First-principles data

compound & space group & system & experimental value & theory & remark & result \\
\hline
CaPt2ZnSi & P4/nmm & neutral Pt vacancy (5-fold site), 30-atom cell & - & HSE06 & - & density of states within about 0.4 eV of the Fermi energy 0.404 states/eV per atom \\
La2 N2 Ni1 & I4/mmm & neutral vacancy on the Ni sublattice, 25 atoms/cell & - & HSE06 & - & density of states within about 0.4 eV of the Fermi energy 0.138 states/eV per atom \\
Al4 Ga1 P2 Sb3 & Imm2 & neutral Ga on the Al site (next to 1 P and 3 Sb), relative to the pure elements, supercell of 30 atoms & - & PBEsol & - & ΔE$_{f}$ 0.09 eV \\
Ag1 Ba2 & P$\bar{3}$m1 & (10$\bar{1}$0) surface, film thickness 16.4 Å & - & r2SCAN & - & surface formation energy 0.41 J/m2 \\
Al2 As1 Ga2 Sb3 & Pm & - & - & r2SCAN & - & lattice constant a 8.595 angstrom; cell length b 4.272 angstrom; lattice constant c 12.00 angstrom \\
Ba2SiSe2S2 & P21/m & - & - & HSE06 & - & ΔH$_{f}$ -1.70 eV/atom \\
F6 Ge1 Sr1 & R$\bar{3}$ & neutral Cu in an interstitial position, relative to the pure elements, supercell of 32 atoms & - & SevenNet-0 (machine-learned potential) & - & ΔE$_{f}$ 2.55 eV \\
PuPt & Cmcm & (001) surface, 17.0 Å film & - & PBEsol & - & mean nearest-neighbour distance 2.841 angstrom; extent of the slab's atomic coordinates along the surface normal 14.82 angstrom; min. internuclear distance 2.805 angstrom \\
hcp Sn & P63/mmc & (10-11) surface, 10.2 Å film & Sn (I41/amd): mean surface energy = 0.673 J/m² (at melting point, in vacuum, zero creep) & WC & doubtful: it includes the strain energy of another functional's geometry & surface formation energy 0.45 J/m2 \\
Cd1 Hg4 Se4 Te1 & I$\bar{4}$m2 & (100) surface, film thickness 4.4 Å & - & SCAN+rVV10 & - & IP 5.33 eV \\
Ga1 N2 Ni1 Ti4 & P$\bar{6}$m2 & - & - & HSE06 & doubtful: it includes the strain energy of another functional's geometry & ΔH$_{f}$ -1.16 eV/atom \\
Ga1 Ni1 Pt4 & Cmmm & (100) surface, film thickness 7.8 Å & - & PBEsol+SOC & doubtful: it includes the strain energy of another functional's geometry & surface formation energy 2.14 J/m2 \\
In2Ga5P2As5 & Cm & neutral Ga vacancy (site 5 of 5), 42-atom cell & - & r2SCAN & - & average outward displacement of the defect's nearest neighbors -0.238 angstrom; maximum change in position of a host atom 0.366 angstrom \\
Ag2GeS3 & Imm2 & (010) surface, 11.6 Å film & - & PET-OMat-S (machine-learned potential) & - & surface formation energy 0.16 J/m2 \\
ZrTi4NbN6 & P3m1 & neutral N vacancy (site 4 of 6), 48-atom cell & - & PBEsol & doubtful: the cells may differ in a second way, such as a distortion that only some of them made, so their differences needn't come from the stated change & density of states within about 0.4 eV of the Fermi energy 0.399 states/eV per atom \\
BaCu2Al3 & Cmcm & Zn substituting for Cu, 1 in 8 & - & r2SCAN & - & density of states within about 0.4 eV of the Fermi energy 0.249 states/eV per atom \\